First-principles data

- reduced-density amorphous InGaZnO4 (ρ = 5.53 g cm⁻³), In atom (neighbours O at 2.05, 2.07, 2.08, 2.15 and 2.44 Å; nearest metal Zn at 3.00 Å; 4.94 Å from the defect) at an O vacancy (charge +1; the missing O was bonded to 1 In, 1 Ga and 1 Zn; nearest metals Ga at 1.7 Å, Zn at 1.9 Å, In at 2.3 Å, Ga at 2.8 Å and Ga at 3.3 Å): HSE06 on r2SCAN geometries (remark: not checked against measurements; a learned potential made the glass; this method's Ga and In couplings were 30 to 70% too small in two measured radicals; the isotropic part lacks core polarization; this form is never the stable one in HSE06) ¹¹⁵In isotropic hyperfine coupling constant 78.5 MHz, smallest-magnitude principal value of the ¹¹⁵In hyperfine tensor 73.5 MHz, A_mid(¹¹⁵In) (hyperfine principal value of intermediate magnitude) 74.0 MHz, ¹¹⁵In hyperfine coupling tensor principal component (largest in magnitude) 88.1 MHz